compound; space group; theory; CIELAB lightness; CIELAB a*; b* value; CIELAB chroma
tetragonal zirconium silver germanide Zr2AgGe2; P4/mbm; r²SCAN; 74; 0.00; 0.00; 0.00
orthorhombic La-Ir-Pt-Zn compound La2IrPtZn4; Amm2; r²SCAN; 77; -1; 1; 1
Nb3SnB2; P63/mmc; r²SCAN; 76; -2; 3; 3
tetragonal Sr-Zr-Pd compound SrZrPd6; P4/mmm; r²SCAN; 81; -6; 5; 8
trigonal rubidium tin bismuth phosphide Rb2Sn2BiP; P3m1; r²SCAN+rVV10; 69; -2; 1; 2
Sr2Au3Al4Sn; P-4m2; r²SCAN; 79; 3; 4; 5
tetragonal Ti-Ta-Au compound TiTa2Au; P4mm; r²SCAN; 78; 0.00; 5; 5
La5AgGa4; P4/mmm; r²SCAN; 83; -2; 1; 2
PdPt4B; C2/c; r²SCAN; 83; 1; 8; 8
orthorhombic Sr-Ag-Zn compound Sr3Ag3Zn2; Cmcm; r²SCAN; 86; 0.00; 1; 1
cubic Nb-Au compound Nb3Au; Pm-3n; r²SCAN; 84; 0.00; 0.00; 0.00
tetragonal Mg-Zr-Zn compound Mg2ZrZn3; P4/mmm; r²SCAN; 82; 1; -1; 1
VRh2Pd; P4/mmm; r²SCAN; 88; -1; 0.00; 1
rhombohedral Y-Rh-Zn compound Y2RhZn16; R3m; r²SCAN; 80; 1; -1; 2
rhombohedral Sc-Ni-Zn compound Sc2NiZn3; R-3m; r²SCAN; 80; -3; 4; 5
tetragonal Ti-Ru-Ag compound Ti4RuAg; P4/mmm; r²SCAN; 81; -1; 3; 3
Sc3Ni4Al2; C2/m; r²SCAN; 78; -1; 5; 6
monoclinic Sc-Ni-Ga compound Sc2Ni2Ga; C2/c; r²SCAN; 77; 2; 2; 3
orthorhombic Yb-Au-Sn compound YbAuSn; Imm2; r²SCAN; 79; -2; -1; 3
rhombohedral Ba-Ag-Al compound BaAgAl2; R-3m; r²SCAN; 71; -3; 2; 3
tetragonal Ta-W-Rh compound Ta2WRh9; P4/mmm; r²SCAN; 84; 0.00; -1; 1
tetragonal lanthanum rhodium silver arsenide La2Rh3AgAs4; P-4m2; r²SCAN; 69; -1; -2; 2
orthorhombic Hf-Ti-Ru compound HfTiRu; Imma; r²SCAN; 80; 0.00; 2; 2
tetragonal La2PtCuAs2O2; P-4m2; r²SCAN; 59; -9; -13; 15